HSE06 predicts that Mo<sub>2</sub>MnMgO<sub>8</sub> (P2) ((010) plane strained biaxially by +1%) has a unit-cell edge length a of 4.798 Å, a cell parameter along the b axis of 5.687 Å, a unit cell dimension c of 4.960 Å, a ρ of 4.896 g cm⁻³, an average nearest-neighbor distance of 1.855 Å and a distance from oxygen to the closest atom in its first coordination shell of 1.764 Å.
BEEF-vdW gives Ta<sub>3</sub>B<sub>4</sub> (Immm) an E<sub>form</sub> of -0.8 eV/atom.
LDA gives CsKGe2Sb2 (P3m1) a volume per atom of 32 Å³/atom.
rev-vdW-DF2 predicts that Pt<sub>3</sub>VSe<sub>6</sub>Te<sub>2</sub> (P3m1) has a volume per atom of 22 Å³/atom.
HISS predicts that ZnPb<sub>3</sub>SSe<sub>3</sub> (Cm) has a volume per atom of 28 Å³/atom.
SevenNet-0 (machine-learned potential) predicts that TlKBr<sub>2</sub> (R-3m) (remark: without LO-TO splitting) has a highest Γ-point phonon frequency of 99 1/cm.
PBEsol gives AlMnSbS (R3m) (remark: not the ground state) an E<sub>form</sub> of -0.2 eV/atom.
PET-MAD-S 1.6 (machine-learned potential) predicts that Ti2TaCu3 (Cmmm) has a G<sub>Hill</sub> of 49.33 GPa, an E<sub>VRH</sub> of 132.4 GPa, a Poisson's ratio ν<sub>H</sub> in the Hill approximation of 0.342, a polycrystalline longitudinal sound velocity of 4.740 km s⁻¹, a transverse wave speed c<sub>T</sub> in a polycrystalline solid of 2.323 km s⁻¹ and an elastic Debye temperature θ<sub>D</sub> of 321.2 K.